Simulation summary

Task: estimate the RPBE result for diffusion of carbon along the Σ5 (210)[001] symmetrical tilt grain boundary in body-centered cubic niobium (remark: the same calculation in r2SCAN missed its lab check).
Answer: Q = E_f + Em along [001] (E_f = 0 if no defect must form) 1.38 eV, Q = E_f + Em along [1-20] (E_f = 0 if no defect must form) 1.93 eV, activation energy difference relative to bulk diffusion, along the easiest direction 0.04 eV and activation energy of the triple product sδD_gb minus that of bulk diffusion (easiest direction) -0.70 eV

Task: estimate the HISS result for cadmium in an interstitial position in silicon (μ_tot(q = +1) = 1 μB, μ_tot(q = 0) = 0 μB, q = 0 in a metastable atomic configuration) (remark: one charge is never the lowest (negative U); this method missed its lab check).
Answer: transition level ε(+/0) measured from the VBM 1.18 eV and transition level ε(+/0) measured down from the CBM 0.24 eV

Q: What does LAK on r²SCAN geometries give for a Zn atom (bonded to 4 O; 3.29 Å from the defect) at an O vacancy holding two H (charge +2; as one H on metal and a hydroxyl; the missing O was bonded to 3 In and 1 Zn; nearest metals In at 2.0 Å, Zn at 2.1 Å, In at 2.3 Å, In at 2.7 Å and Ga at 3.1 Å) in amorphous mixed oxide of indium, gallium and zinc in the atomic proportions 4:2:3 (remark: such values missed their lab check; a learned potential made the glass)?
A: The electric quadrupole interaction constant C_Q(⁶⁷Zn) is 12.1 MHz.

Q: What does scalar-relativistic CCSD(T) give for a two-atom system of uncharged Nb and Rh in free space (energy: CM frame, scattering: classical, potential: repulsive part, state: lowest found) (remark: not checked against measurements; less sure, as one determinant describes the pair poorly)?
A: The diffusion cross section at 100 eV is 4.42 Å², the diffusion cross section at 300 eV is 2.99 Å², the diffusion cross section at 1000 eV is 1.77 Å² and the diffusion cross section at 3000 eV is 0.943 Å².